Simulation summary

Within r²SCAN, the (10-12) surface of Mo2Fe3Si in P63/mmc is found to have a WF of 4.1 eV.
Within HSE, the neutral O vacancy in Li2GeO3 in Cmc21, no. 36 (O-rich regime) is found to have a formation energy of 3.7 eV.
Within r2SCAN+U, the (01-12) surface of MgNi4O8 in R-3m (remark: may be polar) is found to have an E_surf of 1.2 J m-2.
MnAlSiO5 in Pnma, no. 62 was studied in r2SCAN+U, where its B_0 equals 127 GPa.